Simulation summary

r2SCAN+U predicts that Sr$_{3}$Ga$_{2}$P$_{4}$ (space group C2/c) has a bulk modulus of 54 GPa.
r2SCAN predicts that Pd$_{7}$Sb (space group Fm-3m) has a bulk modulus of 175 GPa.
r2SCAN+rVV10 gives BaAg6Ge2 (space group P4/mmm) a bulk modulus of 79 GPa.
r2SCAN+rVV10 gives ordered Mg$_{0.25}$Cd$_{0.25}$Zn$_{0.5}$S (space group I-4) a bulk modulus of 71 GPa.